Simulation summary

| crystal | symmetry | case | theory | result |
|---|---|---|---|---|
| C₈H₆S₂ | P2₁/c, monoclinic | under uniaxial strain of +1.5% in the [001] direction | r²SCAN+D3(BJ) | calculated lowest direct bandgap 2.800 eV |
| Hf2Ir2Co2GaAl | P-4m2 | -2.4% biaxial strain in the (001) plane | DFT (PBEsol) | out-of-plane strain ε⊥ for the (001) orientation 5.013 % |